DFT results

With DFT (PBEsol), we obtain for Ni3Fe2Co2 [Imm2] a heat of formation of -0.02 eV atom⁻¹.

Calculations on NbSi [F-43m] with DFT (PBEsol) yield a V/N of 23.2 Å³/atom.

With HSE06 hybrid DFT, we obtain for RbTe [Pbam] a computed energy gap of 1.63 eV.

Calculations on Mn2NiMoO6 [R3] (under 4 GPa) with HSE06 hybrid DFT (remark: doubtful) yield a computed energy gap of 0.00 eV.

With DFT (PBEsol), we obtain for Pt2CuAl [P2/m] a V/N of 14.0 Å³/atom.

Calculations on NpH2 [Fm-3m] with DFT (PBEsol) (remark: not the ground state) yield a net magnetic moment μ of 1.27 μB/atom.

Calculations on ordered Zr0.75Hf0.25O2 [Pmm2] (+3% shear, axes [100] and [010]) with HSE06@PBE yield a computed energy gap of 6.08 eV.

With HSE06 hybrid DFT, we obtain for Mn6Te5S [R3] (ε_[11-20] = +0.8%, uniaxial) a V/N of 23.9 Å³/atom.

Calculations on CdTiN2 [P3m1] with PET-OMat-S (machine-learned potential) yield a V/N of 12.4 Å³/atom.

With AM05, we obtain for rock-salt CaS [Fm-3m] an electron effective mass m* of 0.41 m_0.

With SOGGA, we obtain for C8H6O4S2W [P-1] (under 2 GPa) a m_h* (harmonic average over directions) of 3.295 m_0.

Calculations on ZnAlGaSe2Te2 [C2] with DFT (PBEsol) yield a compression modulus of 38 GPa.